When Cd on Ge's site in diamond-cubic Ge (Fd-3m) (at the measured lattice, charge 0, spin 1, about C3v symmetry, nucleus: Ge with 4 Ge at 2.45 to 2.46 Å, 3.94 Å from the atom with the most spin, mean of 6 alike) is calculated with HSE06 (remark: probably depends on the cell's size; sensitive to the k-mesh; the isotropic part lacks core polarization), the isotropic ⁷³Ge hyperfine coupling a is -1.26 MHz and the axial ⁷³Ge hyperfine coupling b (A∥ = a + 2b) is -1.10 MHz. We ran DD-PBE0 on HSE06 geometries on the vacancy–Si complex (V$_{Ge}$–Si$_{Ge}$) in rutile germanium oxide (P4$_{2}$/mnm) (charge -3, spin 1/2, about C1 symmetry, nucleus: Ge with 6 O at 1.85 to 1.96 Å, 3.66 Å from the atom with the most spin) (remark: the isotropic part lacks core polarization) and found that its isotropic ⁷³Ge hyperfine coupling a is 1.31 MHz and its axial ⁷³Ge hyperfine coupling b (A∥ = a + 2b) is -0.04 MHz.